Simulation summary

Q: What does LDA give for orthorhombic Ti$_3$Ni$_5$ (Amm2) (remark: doubtful: it includes the strain energy of another functional's geometry)?
A: The mixing energy relative to Ti and Ni in the P63/mmc structure is -426.9 meV per atom.

Q: What does GGA-PBEsol give for hexagonal Ti$_3$Ni (P6$_3$/mmc) (remark: doubtful: the cell and its end members may not have kept one structure)?
A: The mixing energy relative to Ti and Ni in the P63/mmc structure is -96.66 meV per atom.